Calculated properties

## Pb2ZrTiO6 (space group P4/mmm)
AM05+U results
reciprocal of the direction-averaged inverse hole effective mass: 0.449 m0

## Ge<sub>2</sub>W (space group I4/mmm)
r²SCAN results
calculated E<sub>gap</sub>: 0.00 eV